Simulation summary

| compound | system | functional | remark | result |
|---|---|---|---|---|
| clean Si(100)-p(2×2) surface with asymmetric dimers | Si atom (bonded to 3 C and N) of intact adsorbed SiMe3(NMe2), coverage 0.85 per nm² | r²SCAN on r²SCAN+rVV10 geometries | - | Bader charge of Si (ground state) 2.82 e; Bader charge of Si (with the core hole, counting its charge) 1.95 e; adsorbate's gain of Bader electrons with the core hole (which overstates the charge transfer) 0.17 |
| dried amorphous SiO2, with strained, exposed Si and 1.4 free OH per nm² | Si atom (bonded to 3 C and N) of intact adsorbed trimethyl(pyrrolidino)silane, coverage 0.69 per nm² | r²SCAN on r²SCAN+rVV10 geometries | one small patch, and a learned potential made the glass; the surface is metastable, as it has a lower form | Bader charge of Si (ground state) 2.82 e; Bader charge of Si (with the core hole, counting its charge) 1.97 e; adsorbate's gain of Bader electrons with the core hole (which overstates the charge transfer) 0.09 |
| bare (0001)-oriented β-Si<sub>3</sub>N<sub>4</sub> surface | surface Si atom (bonded to 3 N, and to P of the adsorbate; 0.3 Å below the adsorbate-free surface's top heavy atom) beside intact adsorbed PH3, coverage 0.67 per nm² | r²SCAN on r²SCAN+rVV10 geometries | the surface is metastable, as it has a lower form; at best metastable, as a reacted form is lower | Bader charge of Si (ground state) 2.93 e; Bader charge of Si (with the core hole, counting its charge) 2.52 e |